{"formula": "scheelite-type VScO4", "case": "aluminum at the vanadium position (Al(V)), 1-in-8 replacement", "xc": "r²SCAN", "net spin moment of the cell [μB]": 2, "largest spin moment on one atom [μB]": 0.328}
{"formula": "VLi3OF5", "sg": "P1, triclinic", "case": "iron at the vanadium position (Fe(V)), 1-in-4 replacement", "xc": "PBEsol", "net spin moment of the cell [μB]": 7, "largest spin moment on one atom [μB]": 3.520}
{"formula": "RbSbS2", "sg": "P-1", "case": "As substituting for S (site 3 of 4), 1 in 16", "xc": "TASK", "net spin moment of the cell [μB]": 1, "largest spin moment on one atom [μB]": 0.405}
{"formula": "InBi2S4Cl", "sg": "C2/m, monoclinic", "case": "lead at the bismuth position (PbBi), 1-in-6 replacement", "xc": "HLE17", "net spin moment of the cell [μB]": 0.995, "largest spin moment on one atom [μB]": 0.155}
{"formula": "Rb2TeO2F4", "sg": "I4/m", "case": "neutral F vacancy, 36-atom cell", "xc": "r²SCAN", "net spin moment of the cell [μB]": 1, "largest spin moment on one atom [μB]": 0.302}
{"formula": "NbTa2K3O9", "sg": "Cmmm, orthorhombic", "case": "neutral tantalum monovacancy (VTa), simulation box of 30 atoms", "xc": "WC", "net spin moment of the cell [μB]": 5, "largest spin moment on one atom [μB]": 0.979}
{"formula": "ordered Ga0.625Al0.375P", "sg": "Pm, monoclinic", "case": "tin at the phosphorus position (SnP) (site 1 of 8), 1-in-16 replacement", "xc": "LDA", "remark": "doubtful: the moment doesn't fit the electron count, so bands are partly filled on this k-mesh", "net spin moment of the cell [μB]": 0.556, "largest spin moment on one atom [μB]": 0.132}
{"formula": "ordered AlP0.25As0.25Sb0.5", "sg": "R3m, rhombohedral", "case": "neutral aluminum monovacancy (VAl) (next to 1 P and 3 Sb), simulation box of 32 atoms", "xc": "r2SCAN+rVV10", "remark": "doubtful: the moment doesn't fit the electron count, so bands are partly filled on this k-mesh", "net spin moment of the cell [μB]": 0.814, "largest spin moment on one atom [μB]": 0.225}
{"formula": "B4 MgSe", "case": "silver at the magnesium position (AgMg), 1-in-24 replacement", "xc": "r2SCAN+D3(BJ)", "net spin moment of the cell [μB]": 1, "largest spin moment on one atom [μB]": 0.248}
{"formula": "UCa3O6", "sg": "R-3, rhombohedral", "case": "scandium at the calcium position (ScCa), 1-in-12 replacement", "xc": "LDA+U", "net spin moment of the cell [μB]": 1, "largest spin moment on one atom [μB]": 0.804}
{"formula": "orthorhombic CaCl2", "sg": "Pnnm", "case": "Bi substituting for Ca, 1 in 8", "xc": "PBEsol", "net spin moment of the cell [μB]": 1, "largest spin moment on one atom [μB]": 0.324}
{"formula": "MnCaF6", "sg": "Fm-3m, cubic", "case": "gallium at the manganese position (GaMn), 1-in-4 replacement", "xc": "PBEsol", "remark": "doubtful: the moment doesn't fit the electron count, so bands are partly filled on this k-mesh", "net spin moment of the cell [μB]": 8.244, "largest spin moment on one atom [μB]": 2.439}
{"formula": "GaAl6P2As5", "sg": "R3m", "case": "neutral As vacancy (site 1 of 5), 42-atom cell", "xc": "r2SCAN+D3(BJ)", "remark": "doubtful: the moment doesn't fit the electron count, so bands are partly filled on this k-mesh", "net spin moment of the cell [μB]": 0.875, "largest spin moment on one atom [μB]": 0.098}
{"formula": "Pd14MnMg", "sg": "P4/mmm, tetragonal", "case": "neutral palladium monovacancy (VPd) (site 1 of 5), simulation box of 32 atoms", "xc": "PBEsol", "remark": "doubtful", "net spin moment of the cell [μB]": 11.23}
{"formula": "VMo2Se2Te4", "sg": "P3m1, trigonal", "case": "neutral antisite selenium on the tellurium sublattice (Se(Te)) (site 1 of 4), simulation box of 36 atoms", "xc": "rVV10", "remark": "doubtful: the moment doesn't fit the electron count, so bands are partly filled on this k-mesh", "net spin moment of the cell [μB]": 4.168, "largest spin moment on one atom [μB]": 1.100}
{"formula": "TiBaO3", "sg": "C222_1, orthorhombic", "case": "ruthenium at the titanium position (RuTi) (site 1 of 2), 1-in-6 replacement", "xc": "PBEsol+U", "net spin moment of the cell [μB]": 2, "largest spin moment on one atom [μB]": 1.335}
{"formula": "1T-TiSe2", "case": "rhenium at the titanium position (ReTi), with 11.1% rhenium", "xc": "rev-vdW-DF2", "remark": "doubtful", "net spin moment of the cell [μB]": 0.008, "largest spin moment on one atom [μB]": 0.005}
{"formula": "Cr3KS5", "sg": "C2/m, monoclinic", "case": "cadmium at the chromium position (CdCr) (site 1 of 4), 1-in-12 replacement", "xc": "PBEsol", "remark": "not the ground state; doubtful: it relaxed to a cell whose proportions differ from the given one's by over 8%", "net spin moment of the cell [μB]": 32, "largest spin moment on one atom [μB]": 2.788}
{"formula": "Li2SiO3", "sg": "Cmc2_1, orthorhombic", "case": "boron at the silicon position (BSi), 1-in-6 replacement", "xc": "r²SCAN", "net spin moment of the cell [μB]": 1, "largest spin moment on one atom [μB]": 0.408}
{"formula": "thortveitite-type In2Si2O7", "case": "titanium at the indium position (TiIn), 1-in-8 replacement", "xc": "PBEsol", "remark": "doubtful: the moment doesn't fit the electron count, so bands are partly filled on this k-mesh", "net spin moment of the cell [μB]": 0.889, "largest spin moment on one atom [μB]": 0.591}
{"formula": "Ga3Cs2", "sg": "Fmmm, orthorhombic", "case": "neutral gallium monovacancy (VGa) (4-fold site), simulation box of 30 atoms", "xc": "PBEsol", "remark": "doubtful", "net spin moment of the cell [μB]": 0.231, "largest spin moment on one atom [μB]": 0.027}
{"formula": "Bi2SrO6", "sg": "P-31m, trigonal", "case": "ruthenium at the bismuth position (RuBi), with 25% ruthenium", "xc": "LDA", "remark": "doubtful: the moment doesn't fit the electron count, so bands are partly filled on this k-mesh", "net spin moment of the cell [μB]": 1.75, "largest spin moment on one atom [μB]": 1.004}
{"formula": "Ba2CN2BrI", "sg": "Cm, monoclinic", "case": "oxygen at the nitrogen position (ON) (site 1 of 2), 1-in-8 replacement", "xc": "HSE06", "remark": "doubtful", "net spin moment of the cell [μB]": 0.500, "largest spin moment on one atom [μB]": 0.015}
{"formula": "chalcopyrite AlAgSe2", "case": "zirconium at the aluminum position (ZrAl), 1-in-10 replacement", "xc": "r2SCAN+rVV10", "net spin moment of the cell [μB]": 1, "largest spin moment on one atom [μB]": 0.598}